BaSr2F7 [C2/m] by HSE06 => theoretical least direct gap 2.82 eV
Ba2CaCrN4 [Pmmn] by HSE06 => theoretical least direct gap 1.93 eV, theoretical band gap with spin-orbit coupling 1.80 eV
CrHfTaO6 [P42nm] by HSE06 => theoretical least direct gap 4.27 eV, theoretical band gap with spin-orbit coupling 4.10 eV
Li2YPuTe4 [P2/m] by HSE06 => theoretical least direct gap 1.52 eV
YSiO2N [Cmcm] by HSE06 => theoretical least direct gap 5.57 eV, theoretical band gap with spin-orbit coupling 5.57 eV
K2PbMnCl6 [C2/m] by HSE06 => theoretical least direct gap 4.51 eV, theoretical band gap with spin-orbit coupling 3.84 eV
K3MnSc3Se8 [R-3m] by HSE06 => theoretical least direct gap 0.60 eV
KLi2RhF6 [C2/c] by HSE06 => theoretical least direct gap 4.61 eV, theoretical band gap with spin-orbit coupling 4.47 eV